DFT results

EuGe2-type BaSi2, -0.8% uniaxial strain along [11-20] | vdW-DF3-opt1 | electronic DOS in a window of about ±0.2 eV centered on the Fermi energy: 0.323 states/eV per atom | average Fermi velocity: 5.632 10⁵ m/s
Ir3Si [I4/mcm, no. 140], +1.5% biaxial strain in the (001) plane | MS1 | electronic DOS in a window of about ±0.2 eV centered on the Fermi energy: 0.573 states/eV per atom | strain energy E_s: 9.896 meV per atom | half-trace of the in-plane stress tensor (compression negative): 7.590 GPa
HfSnMgN [Cmcm, no. 63], on the lattice of HfSnZnN | PBEsol | electronic DOS in a window of about ±0.2 eV centered on the Fermi energy: 0.285 states/eV per atom
ReB3 [R-3m, no. 166], -3% biaxial strain in the (0001) plane | SCAN+rVV10 | electronic DOS in a window of about ±0.2 eV centered on the Fermi energy: 0.236 states/eV per atom | strain energy E_s: 28.92 meV per atom | half-trace of the in-plane stress tensor (compression negative): -18.31 GPa
ScTiNi2 [P4/mmm, no. 123] | r2SCAN-L | electronic DOS in a window of about ±0.2 eV centered on the Fermi energy: 0.972 states/eV per atom | average Fermi velocity: 3.305 10⁵ m/s
MnB2 [P6/mmm] | GW (G0W0@PBE) (remark: not the ground state) | electronic DOS in a window of about ±0.2 eV centered on the Fermi energy: 0.347 states/eV per atom | near-E_F spin polarization: -8.03 %
Mg3GaSn4 [Pmmm, no. 47], +1% biaxial strain in the (001) plane, other dimensions held | PBEsol | electronic DOS in a window of about ±0.2 eV centered on the Fermi energy: 0.445 states/eV per atom | strain energy E_s: 1.265 meV per atom | half-trace of the in-plane stress tensor (compression negative): 1.081 GPa
Nb5W2 [R-3m, no. 166], on the lattice of V5W2 | r2SCAN+D3(BJ)-ATM+SOC | electronic DOS in a window of about ±0.2 eV centered on the Fermi energy: 0.657 states/eV per atom
PbBeS2 [R-3m, no. 166], at 1.5 GPa | r2SCAN+rVV10 | electronic DOS in a window of about ±0.2 eV centered on the Fermi energy: 0.060 states/eV per atom
ZrPo [P63/mmc] | PBEsol+SOC (remark: doubtful: the average over energy may be far from the value at the Fermi level itself, and can even change the other way) | electronic DOS in a window of about ±0.2 eV centered on the Fermi energy: 0.560 states/eV per atom
Cr5W4 [P-3m1] | LDA | electronic DOS in a window of about ±0.2 eV centered on the Fermi energy: 0.656 states/eV per atom
Cs2MgPbP2 [P-4m2], on the lattice of Cs2MgCdP2 | PBEsol | electronic DOS in a window of about ±0.2 eV centered on the Fermi energy: 0.227 states/eV per atom